[GGA-PBEsol] intermetallic Ni8CrIn7 (Cmmm), middle impurity pair: density of states within about 0.4 eV of the Fermi level = 0.594 states/eV per atom, spin polarisation near the Fermi level = 5.49 %, net spin moment of the cell = 7.808 μB, largest spin moment on one atom = 3.079 μB
[HSE06 hybrid DFT] europium copper antimonide (EuCuSb) (P6_3/mmc), neutral copper antisite on the antimony site, 24-atom simulation cell: spin polarisation near the Fermi level = 49.07 %, net spin moment of the cell = 56.73 μB, largest spin moment on one atom = 6.974 μB
[GGA-PBEsol] intermetallic Mg5In6Al (Immm): formation energy = -0.08 eV/atom
[HSE06 hybrid DFT] intermetallic Hf3Pt2NiAl3(10-10) surface (P-62m), thickness t = 6.1 Å: work function = 4.06 eV
[r2SCAN meta-GGA] stannite CZGSe, antimony incorporated on the zinc sublattice, 1/4 substitution: lattice constant a = 5.690 Å, lattice constant c = 11.17 Å, mean distance from the doped site to its 4 nearest neighbours = 2.775 Å, change in volume per atom = 3.740 %
[MS-PBEl] intermetallic Ti2WAl (P4/mmm), neutral tungsten antisite on the titanium site, 32-atom supercell, referenced to the pure elements (remark: doubtful: it includes the strain energy of another functional's geometry): formation energy = 0.50 eV
[EAM (force field)] intermetallic TiAu2Cu(110) surface (P4/mmm), thickness t = 6.3 Å: surface energy = 1.21 J/m2
[HSE06 hybrid DFT] calcium zinc arsenide (Ca3Zn2As4) (C2/m), (010)-oriented surface, thickness t = 6.2 Å: ionization potential = 3.49 eV
[GGA-PBEsol] intermetallic GdIrIn (P31m), nickel incorporated on the iridium sublattice (next to 6 Gd and 3 In), 1/9 substitution: density of states within about 0.4 eV of the Fermi level = 0.728 states/eV per atom, spin polarisation near the Fermi level = -3.87 %, net spin moment of the cell = 63.56 μB, largest spin moment on one atom = 6.990 μB
[mBEEF] intermetallic Mg2HfPt3(10-10) surface (P-3m1), thickness t = 3.9 Å (remark: doubtful): work function = 3.80 eV
[r2SCAN meta-GGA] intermetallic RhAl2(10-10) surface (P-62m), thickness t = 12.3 Å: density of states within about 0.2 eV of the Fermi level = 0.408 states/eV per atom
[GGA-PBEsol] intermetallic AuBi, thin film exposing the (001) face, approximately 12 Å thick, with Ag on the outermost Au sites: computed band gap = 0.00 eV
[SOGGA] molybdenum vanadium telluride (Mo3VTe8) (P-6m2), neutral vacant molybdenum site (site 1 of 2), 36-atom supercell, referenced to the pure elements (remark: doubtful: it includes the strain energy of another functional's geometry): formation energy = 3.84 eV
[GGA-PBEsol] CaF2 (P-62m), neutral F vacancy (11-fold site), 54-atom cell: net spin moment of the cell = 1 μB, largest spin moment on one atom = 0.033 μB
[TM] PtSeTe (P-3m1), neutral tellurium antisite on the platinum site (next to 3 Se and 3 Te), 36-atom simulation cell: density of states within about 0.4 eV of the Fermi level = 0.353 states/eV per atom
[DFT-LDA] RbSnSe2S (P-1), P substituting for Se (5-fold site), 1 in 12: net spin moment of the cell = 1 μB, largest spin moment on one atom = 0.631 μB
[r2SCAN meta-GGA] ScPd2Cu, (100) film, about 10 Å thick ({110} on the underlying tetragonal axes), with Mn for the outermost Cu: density of states within about 0.2 eV of the Fermi level = 0.542 states/eV per atom, spin polarisation near the Fermi level = -14.21 %, largest spin moment on one atom = 4.467 μB
[optB88-vdW] disilver trioxide (Fdd2), hafnium incorporated on the silver sublattice, 1/12 substitution (remark: doubtful: it includes the strain energy of another functional's geometry): substitution energy = -10.35 eV
[GGA-PBEsol] manganese tin selenide (MnSnSe4), neutral selenium antisite on the tin site in a sheet, 36-atom simulation cell: work function = 5.48 eV
[AM05] K2NiF4-type Ba2ZrO4, silver incorporated on the zirconium sublattice, 1/5 substitution: net spin moment of the cell = 1 μB, largest spin moment on one atom = 0.318 μB
[r2SCAN meta-GGA] intermetallic MnPd5Bi (P4/mmm), neutral vacant manganese site, 28-atom simulation cell: density of states within about 0.4 eV of the Fermi level = 0.556 states/eV per atom, spin polarisation near the Fermi level = 5.47 %, net spin moment of the cell = 13.85 μB, largest spin moment on one atom = 4.160 μB
[GGA-PBEsol] lanthanum manganese zinc nitride (La2MnZnN) (P4/mmm), neutral vacant nitrogen site, 30-atom supercell, referenced to the pure elements: formation energy = 4.04 eV
[HISS] lanthanum palladium oxide (LaPd2O4) (I4_1/a), neutral oxygen self-interstitial, 28-atom simulation cell: density of states within about 0.4 eV of the Fermi level = 0.136 states/eV per atom
[WC] Pb5SSe2Te2(010) surface (C2/m), thickness t = 6.6 Å: work function = 4.16 eV